Computed values

zinc-blende SiC, Al_C by DFT-HSE06 => shortest Al–Si bond length, q = +2 2.27 angstrom, off-centre displacement of the Al atom at charge +2 0.01 angstrom, shortest Al–Si bond length, q = +1 2.21 angstrom, off-centre displacement of the Al atom at charge +1 0.04 angstrom, shortest Al–Si bond length, q = 0 2.19 angstrom, off-centre displacement of the Al atom at charge 0 0.06 angstrom